According to LDA, RbCsClI (R3m) has a formation energy per atom of -1.96 eV per atom. At the r2SCAN level, ordered MoS0.5Se1.5 (P3m1) (uniaxial [0001] strain of +1.2%) shows a mh* (harmonic average over directions) of 1.175 m₀. According to PBEsol, bcc Fe has a calculated density of 8.562 g/cm³, a ⟨dNN⟩ of 2.414 angstrom, a lattice parameter a of 2.788 angstrom and an average distance from the Fe site to its 8 nearest neighbors of 2.414 angstrom. As measured, it has a density of 7.87 g/cm³ (α) and a = 2.866 Å (bcc, polycrystal, 298 K, high-purity vacuum-melted iron). At the GLLB-SC level, CdS (P63mc) (-0.5% biaxial strain in the (10-10) plane) shows a me* of 0.17 m₀. Measurements on unstrained CdS (phase not stated) find an electron mass of 0.2 m_e (isotropic). At the GW (G0W0@PBE) level, cubic diamond (C) ((110) biaxial strain, ε∥ = +3%, ε⊥ = 0) shows a calculated band-gap energy of 5.17 eV. Experiment gives unstrained C (diamond II, Fd-3m) a band gap of 5.47 eV. At the LDA level, PbSi3 (R3m) (using the SnSi3 cell parameters) shows a density of states within about 0.2 eV of the Fermi energy of 0.070 states/eV per atom. At the rev-vdW-DF2 level, SnZnSSe (P-6m2) (at 4 GPa) shows a calculated minimum vertical band gap of 0.344 eV. At the HSE06@PBE level, ordered CdS0.5Se0.5 (Cm) (Cm chemical order, 44% hetero-pairs) shows a calculated band-gap energy of 1.60 eV. At the LDA level, Ti2PbSiO8 (P3m1) (at 3 gigapascals) shows a calculated band-gap energy of 2.48 eV. At the HSE06@PBE level, kyanite (Al2SiO5) (P-1) (-3% uniaxial strain along [001]) shows a calculated band-gap energy of 7.91 eV. In experiments on unstrained Al2SiO5 (kyanite, P-1), the band gap is 9.4 eV (300 K, normal-incidence specular reflectance). At the PBE level, Sc3Ru2 (P63/m) shows an average volume per atom of 19.9 Å^3/atom. According to PBEsol, Zn5MgS4Te2 (P3m1) (+4.5% equibiaxial strain in (0001)) has an average volume per atom of 24.0 Å^3/atom. At the PBE level, AlCaLiP2 (Pmmm) shows a density of states within about 0.2 eV of the Fermi energy of 0.513 states/eV per atom. At the PET-MAD-S 1.6 (machine-learned potential) level, WNbTa2O8 (Imm2) ((001) biaxial strain, ε∥ = +1.6%, ε⊥ = 0) shows a strain energy per atom of 14.57 meV atom⁻¹ and a direction-averaged in-plane stress σip (positive for tension) of 8.641 GPa. At the LDA level, a 2D slab of ordered InSe0.75S0.25 (ε_biax = +4% in plane) shows a me* of 0.17 m₀. According to PET-MAD-S 1.6 (machine-learned potential), Mo5WN6 (C2/m) (uniaxial [001] strain of +3%) has an average volume per atom of 10.1 Å^3/atom.